Computed values

amorphous form of InGaZnO₄, O atom (bonded to 2 In, 1 Ga and 1 Zn at 1.88 to 2.41 Å), defect-free, quenched sample 6 by r2SCAN (remark: such values missed their lab check; a learned potential made the glass) -> NQCC C_Q for ¹⁷O 3.39 MHz, electric field gradient asymmetry parameter 0.45
amorphous form of In₂O₃, O atom (of a hydroxyl; neighbours In at 2.21 Å (which has 5 O), In at 2.22 Å (5 O), In at 2.28 Å (5 O); H at 0.972 Å; 0.97 Å from the defect) at an O vacancy holding two H (charge +2; as one H on metal and a hydroxyl; the missing O was bonded to 4 In; nearest metals In at 2.1 Å, In at 2.5 Å, In at 2.8 Å, In at 2.9 Å and In at 3.5 Å) by LAK on r2SCAN geometries (remark: such values missed their lab check; a learned potential made the glass) -> NQCC C_Q for ¹⁷O -6.23 MHz, electric field gradient asymmetry parameter 0.08
a-GaZnO (Ga:Zn = 1:1), O atom (bonded to 1 Ga and 2 Zn; 3.78 Å from the defect) at an O vacancy (charge +2; the missing O was bonded to 1 Ga and 3 Zn; nearest metals Ga at 2.5 Å, Zn at 2.6 Å, Zn at 2.7 Å, Zn at 2.8 Å and Ga at 3.6 Å) by HSE06 on r2SCAN geometries (remark: such values missed their lab check; a learned potential made the glass; includes a lasting rearrangement of the glass) -> NQCC C_Q for ¹⁷O 5.26 MHz
a-InZnO (In:Zn = 2:1), O atom (bonded to 3 In and 1 Zn at 1.91 to 2.31 Å), defect-free, quenched sample 2 by LAK on r2SCAN geometries (remark: such values missed their lab check; a learned potential made the glass) -> NQCC C_Q for ¹⁷O -1.55 MHz